We ran r2SCAN+rVV10 with HSE06 band edges on nitrogen replacing selenium (NSe) in wurtzite cadmium selenide (remark: a further charge may be stable; this method missed its lab check) and found that its most positive stable charge state is 0.00 e and its minimum stable charge q_min is -1 e.